Calculated properties

Crystal  Symmetry  Theory  Result
triclinic BaAl<sub>2</sub>GeS<sub>6</sub>  #1  r²SCAN  electron Frohlich coupling 3.91; electron polaron binding 90 meV; electron polaron mass 3.4 m_e; hole Frohlich coupling 4.22; hole polaron binding 97 meV; hole polaron mass 4.5 m_e
tetragonal CdZnSi<sub>2</sub>As<sub>4</sub>  #82  r²SCAN  electron Frohlich coupling 0.090; electron polaron binding 2.9 meV; electron polaron mass 0.099 m_e; hole Frohlich coupling 0.165; hole polaron binding 5.2 meV; mean longitudinal polar phonon 32 meV
orthorhombic AgCuIn<sub>2</sub>Sn<sub>2</sub>S<sub>8</sub>  #44  r²SCAN  electron Frohlich coupling 0.426; electron polaron binding 14 meV; electron polaron mass 0.19 m_e; mean longitudinal polar phonon 33 meV
rhombohedral barium zirconium borate  #148  r²SCAN  electron Frohlich coupling 5.03; electron polaron binding 293 meV; electron polaron mass 6.6 m_e; hole Frohlich coupling 7.40; mean longitudinal polar phonon 56 meV
X2-Er2SiO5  C2/c  r²SCAN  electron Frohlich coupling 2.27; electron polaron binding 149 meV; electron polaron mass 0.79 m_e; mean longitudinal polar phonon 64 meV
tetragonal Sr<sub>2</sub>SeO<sub>5</sub>  #107  r²SCAN  electron Frohlich coupling 4.00; electron polaron binding 156 meV; electron polaron mass 1.6 m_e; hole Frohlich coupling 8.14; mean longitudinal polar phonon 37 meV
tetragonal B<sub>2</sub>SeS<sub>2</sub>  #109  r²SCAN  electron Frohlich coupling 0.211; electron polaron binding 16 meV; electron polaron mass 0.51 m_e; hole Frohlich coupling 0.262; hole polaron binding 19 meV; hole polaron mass 0.90 m_e
monoclinic MgZnS<sub>2</sub>  #8  r²SCAN  electron Frohlich coupling 0.724; electron polaron binding 34 meV; electron polaron mass 0.27 m_e; hole Frohlich coupling 1.63; hole polaron binding 78 meV; hole polaron mass 1.6 m_e